First-principles data

TlFe(CO3)(SeO3) (space group P1, triclinic)
functional: r²SCAN+U+rVV10
bulk modulus: 54 GPa

MgCdBe2Te4 (space group Pc, monoclinic)
functional: r2SCAN
bulk modulus: 48 GPa

MgTaRuIr (space group F-43m, cubic)
functional: r2SCAN
bulk modulus: 233 GPa

paraelectric LN (space group R-3c, rhombohedral)
functional: r2SCAN
bulk modulus: 159 GPa
measured: LiNbO3 (R3c): bulk modulus 112 GPa

GdZr6TaO16 (space group P1, triclinic)
functional: r2SCAN
bulk modulus: 159 GPa

NaLaMgTeO6 (space group P2_1, monoclinic)
functional: PBEsol
bulk modulus: 123 GPa

Ta3Re2Au2 (space group I4/mmm, tetragonal)
functional: r2SCAN
bulk modulus: 257 GPa

sodium molybdate (space group P-1, triclinic)
functional: r2SCAN
bulk modulus: 25 GPa

Ca2YO3 (space group I4/mmm, tetragonal)
functional: r²SCAN+rVV10
bulk modulus: 136 GPa

CsCu2VSe4 (space group Ama2, orthorhombic)
functional: r2SCAN
bulk modulus: 22 GPa

TiVSbO6 (space group P-42_1m, tetragonal)
functional: r²SCAN+U
bulk modulus: 220 GPa

BiNbO4 (space group Pnna)
functional: PBEsol
bulk modulus: 87 GPa

MoSeBr (space group F-43m)
functional: r²SCAN+rVV10
bulk modulus: 64 GPa

AuGa3As2Te2 (space group P-4m2, tetragonal)
functional: r2SCAN
bulk modulus: 59 GPa

Th2Te3Se3 (space group Pm, monoclinic)
functional: r2SCAN
bulk modulus: 22 GPa

InGaS2 (space group R3m, rhombohedral)
functional: r²SCAN+rVV10
bulk modulus: 33 GPa

TlLu7Ge4O20 (space group Pc, monoclinic)
functional: r2SCAN
bulk modulus: 94 GPa

TiVMoN3 (space group P21/m)
functional: r2SCAN
bulk modulus: 335 GPa

KSc(CO3)2 (space group R-3, rhombohedral)
functional: r2SCAN
bulk modulus: 52 GPa

GaB4As5 (space group C2, monoclinic)
functional: r²SCAN+rVV10
bulk modulus: 124 GPa

Pb3SnO5 (space group Pmc2_1, orthorhombic)
functional: r2SCAN
bulk modulus: 31 GPa

Sc9Mg3O2 (space group P-3m1, trigonal)
functional: r2SCAN
bulk modulus: 73 GPa

Rb7Ce4GdS12 (space group P2/m)
functional: r²SCAN+rVV10
bulk modulus: 40 GPa

TlInTe (space group P-3m1, trigonal)
functional: r²SCAN+rVV10
bulk modulus: 25 GPa